Crystal & Space group & Theory & Remark & Energy of formation [eV/atom] & experiment \\
\hline
SnMg$_{2}$O$_{4}$ & No. 55 & SevenNet-l3i5 (machine-learned potential) & - & -2.22 & - \\
GaZr$_{3}$N & No. 63 & vdW-DF3-opt2 & doubtful: it includes the strain energy of another functional's geometry & -1.18 & - \\
AlAgZr$_{2}$ & No. 139 & mBEEF & doubtful: it includes the strain energy of another functional's geometry & -0.30 & - \\
NaHS & No. 26 & PET-OMAD-S (machine-learned potential) & - & -0.70 & NaHS (R-3m): formation enthalpy = -237.23 kJ/mol (298 K) \\